crystal & symmetry & method & result \\
\hline
Rb$_2$Lu$_3$SbS$_4$ & R-3m & r2SCAN & V/N 27 Å3/atom \\
Pb$_3$BiO$_4$F & P4mm & rev-vdW-DF2 & computed band gap 1.9 eV \\
La$_2$MnGe$_6$ & Amm2 & r2SCAN & total magnetic moment per atom 0.0 μB/atom \\
Rb$_2$HgSn & Cmcm & r2SCAN & ρ$_{calc}$ 4.87 g/cm3; ΔE vs. competing phases -10 meV/atom; atomisation energy per atom 1.63 eV/atom \\